Simulation summary

* alpha-Al$_2$O$_3$, La$_{Al}$-C$_{O}$, charge +1, spin 1/2, about C1 symmetry, nucleus: La with 9 O at 2.16 to 2.99 Å and 1 C at 2.38 Å, part of the defect, 2.38 Å from the atom with the most spin: HSE06 (remark: this charge is never the stable one; the isotropic part lacks core polarization) A$_{iso}$(¹³⁹La) -27.7 MHz, axial component T of the ¹³⁹La A-tensor (A∥ = a$_{iso}$ + 2T) 15.7 MHz
* hexagonal La$_2$O$_3$ [P$\bar{3}$m1, #164], V$_{La}$-F$_{O}$, charge -3, spin 1/2, on the O site with 4 La at a mean 2.39 Å, about Cs symmetry, nucleus: La with 7 O at 2.32 to 2.72 Å, 6.75 Å from the atom with the most spin: PBEsol on HSE06 geometries (remark: hardly checked against measurements for such a metal; the orbital term is left out, and may be large; the isotropic part lacks core polarization) A$_{iso}$(¹³⁹La) 18.0 MHz, axial component T of the ¹³⁹La A-tensor (A∥ = a$_{iso}$ + 2T) -0.34 MHz
* HfZrO$_4$ [Pc, #7], Sc$_{Hf}$-La$_{Zr}$, polar orthorhombic phase, Hf and Zr in alternate (001) planes, charge -1, spin 1/2, about C1 symmetry, nucleus: La with 8 O at 2.30 to 2.93 Å, part of the defect, 2.31 Å from the atom with the most spin: DD-PBE0 on HSE06 geometries (remark: this charge is never the stable one; the isotropic part lacks core polarization) A$_{iso}$(¹³⁹La) 132 MHz, axial component T of the ¹³⁹La A-tensor (A∥ = a$_{iso}$ + 2T) 48.7 MHz
* HfSiO4 [I41/amd], Al on Si's site next to La on Hf's site, charge -1, spin 1/2, about C1 symmetry, nucleus: La with 8 O at 2.30 to 2.48 Å, part of the defect, 4.8 Å from the atom with the most spin: HSE06 (remark: the isotropic part lacks core polarization) A$_{iso}$(¹³⁹La) 28.1 MHz, axial component T of the ¹³⁹La A-tensor (A∥ = a$_{iso}$ + 2T) 11.8 MHz
* monoclinic HfO$_2$, Y$_{Hf}$-La$_{Hf}$, charge -1, spin 1/2, about C1 symmetry, nucleus: La with 7 O at 2.24 to 2.44 Å, part of the defect, 2.3 Å from the atom with the most spin: r²SCAN on HSE06 geometries (remark: this charge is never the stable one; the isotropic part lacks core polarization) A$_{iso}$(¹³⁹La) 188 MHz, axial component T of the ¹³⁹La A-tensor (A∥ = a$_{iso}$ + 2T) 57.3 MHz